1. interstitial Cl in amorphous In-Ga-Zn oxide (In:Ga:Zn = 2:1:1), at a site where it rests at charge -1 as a chloride ion, with Cl bonded to Ga at 2.56 Å, In at 2.62 Å, In at 2.66 Å, Fermi level at the conduction band minimum, against ½Cl2: r2SCAN meta-GGA (remark: a learned potential made the glass; not checked against measurements; one site in one model; includes a lasting rearrangement of the glass) formation energy in charge state -1 -0.16 eV
2. hydroxyl-covered monoclinic ZrO2(-111) with a bridging OH density of 4.5 × 10¹⁴ cm⁻², C atom (in C5H7O2; bonded to O and 2 C; one of 2 alike) of reacted acetylacetone (enol) (split into C5H7O2 (on Zr) and H (on O)), coverage 0.75 per nm²: r2SCAN ΔSCF on r2SCAN+rVV10 geometries (remark: not checked against measurements; other products may be lower; less sure, as electrons probably drifted into a level that the hole pulls down) C 1s photoelectron peak shift on the binding-energy scale, measured from C bonded to O and 2 C in Hacac vapour with heavy neighbours 1.25, 1.43 and 1.50 Å away -1.15 eV, final-state (screening) part of the C 1s shift (relative to C bonded to O and 2 C in gaseous Hacac, 1.25, 1.43 and 1.50 Å from its heavy neighbours) -1.53 eV
3. gaseous Te(OH)(OiPr)⁻, doublet, anion of: hydroxo(isopropoxo)tellurium: ωB97X-D3(BJ) shortest Te–O bond length (central atom to ligand) 2.135 angstrom, longest Te–O distance from the central atom to a ligand 2.157 angstrom, θ_O-Te-O 170 deg
4. Sn-doped rutile TiO2 (1 Sn replacing Ti in 16 formula units), stress-free: r2SCAN+rVV10 (remark: not checked against measurements) energy with respect to 0.937 rutile TiO2 + 0.063 rutile SnO2 20.3 meV per formula unit
5. bilayer of α-In2Se3 (fourfold side down) in AbBcA BaAcB stacking, sites lettered from the bottom, anions in capitals: optB86b-vdW (remark: not checked against measurements; rough, as the gap is nearly or fully closed; a layer's own planes slip at some shifts, so it may keep its form only by symmetry) electrostatic potential jump from the vacuum below to the vacuum above -1914.3 mV, rigid-layer shear mode frequency 12.5 cm^-1, rigid-layer breathing mode frequency 21.9 cm^-1
6. gaseous Te(NEtMe)2: PBE0-D3(BJ) dipole moment 1.35 D, highest occupied molecular orbital (HOMO) energy -5.90 eV, computed frontier orbital energy gap 5.56 eV, zero-point correction 579.5 kJ/mol, standard absolute molar entropy, 298 K 470 J/(mol K), strongest IR band position (harmonic) 2999 cm^-1
7. adsorbed CH4 on NiAl(110) (mixed Al/Ni termination, CH3 precoverage 8.5 nm⁻²), 0.94 nm² cell: rev-vdW-DF2 net QTAIM charge on the adsorbate -0.01 e, Δφ on adsorption -0.04 eV, highest harmonic vibrational frequency of the adsorbate 3059 cm^-1
8. ethylenediamine-promoted hydrolytic cleavage of the Si–N bond of SiF3-NHSiH3 (a cluster representing silicon nitride) in water, 3 further explicit waters, etchant at 1 mol/L, associative path: ωB97M-V/SMD//B3LYP-D4 (remark: this method missed its lab check; the change with temperature is unreliable; another path, with a much lower barrier, may be taken instead; ωB97M-V's Si-N barriers are far below those from measured etch rates) effective activation Gibbs energy at 80 °C (maximum rise above the lowest preceding minimum, reactants included) 49.9 kJ/mol, base-10 logarithm of the per-bond Eyring rate in s⁻¹ at 80 °C and an etchant concentration of 1 mol L⁻¹ 5.5
9. CHNH2(a) → CHNH(a) + H(a) on TiN(100)-N/Ti: harmonic transition-state theory on rev-vdW-DF2 (remark: this method missed its lab check on barriers; the barrier may be too low, as DFT didn't follow the whole path) log10 of the forward rate constant in s⁻¹ at 200 °C 4.8, log10 of the forward rate constant in s⁻¹ at 300 °C 6.5, log10 of the forward rate constant in s⁻¹ at 400 °C 7.7, base-10 logarithm of the per-site reverse rate constant in s⁻¹ at 300 °C and unit coverages 6.5
10. dimer-reconstructed Si(100)-(2×1) surface with each dimer atom capped by one F, etch step (*Ge)SiF3 + F2(g) → *GeF + SiF4(g) (F2 breaking the last Si-Ge back bond; once the site has reacted with 2 F2; Ge in place of two of the site's Si neighbours), 1.18 nm² cell: ωB97M-V//r2SCAN+rVV10 (remark: not checked against measurements) energy change of reaction, separated reactants to products after desorption -6.78 eV
11. surface reaction SiI(CH3)3_ads → SiI(CH3)2_ads + CH3_ads over Cu(111): r2SCAN+rVV10//rev-vdW-DF2 (remark: not checked against measurements; an adsorbate has partly split) reaction energy relative to isolated adsorbed species, without coadsorbate interactions -0.10 eV
12. gas-phase ion-pair dissociation e⁻ + OsOCl → OsCl⁺ + O⁻ + e⁻: r2SCAN-D4//ωB97X-D3(BJ) (remark: not checked against measurements) reaction threshold energy from thermochemistry at 0 K 13.44 eV
13. I⁻ + NbI4 dissociation channel of isolated NbI5⁻: ωB97M-V//ωB97X-D3(BJ) (remark: not checked against measurements; far from the other functionals) E_diss at 0 K 1.97 eV
14. monoclinic hafnium(IV) oxide (P2_1/c), Br atom occupying an O lattice site (Br_O), on the O site with 3 Hf neighbours at a mean 2.08 Å, net spin 1 μB at charge +4 and 0 μB at charge +3: DD-r2SCAN (remark: it has rearranged away from the named sites; one charge is never the lowest (negative U); from an extrapolated curve; such values missed their lab check) E_rel (q = +4, from the q = +3 geometry) 1.10 eV, Huang–Rhys factor in charge state +4, starting from the geometry of charge state +3 39
15. H-covered Si(001)-2×1, with one P atom just under the site, reaction Si2H6(g) + H* → SiH3* + SiH4(g) (exchange with a surface group; the molecule's Si atom gives one of its own H atoms to the leaving group, and takes the surface's) at a surface Si atom, 2.36 nm² cell: r2SCAN+rVV10 ZPE correction to the activation barrier, relative to the adsorbed state -0.05 eV, zero-point energy correction to the transition-state energy relative to the separated reactants -0.01 eV, change in zero-point energy on adsorption, before reaction 0.04 eV, ΔZPE of reaction (separated reactants → separated products) -0.01 eV
16. geminal-silanol-terminated α-quartz SiO2(0001) (9.7 OH nm⁻²), etch step (*O)2Si(OH)2 + HCOOH(g) → (*O)Si(OCHO)(OH)2 + *OH (HCOOH breaking the Si-O back bond), 1.44 nm² cell: transition-state theory on RPBE//r2SCAN+rVV10 (remark: r2SCAN+rVV10 missed its lab check on barriers) log10 of the reaction rate per free site in s⁻¹ from the gas phase at 1 Torr and 25 °C -41.4, log10 of the reaction rate per free site in s⁻¹ from the gas phase at 1 Torr and 250 °C -23.6, log10 of the reaction rate per free site in s⁻¹ from the gas phase at 1 Torr and 600 °C -14.0, log10(k/s⁻¹) for barrier crossing from the adsorbed state at 25 °C -33.6, log10(k/s⁻¹) for barrier crossing from the adsorbed state at 250 °C -14.3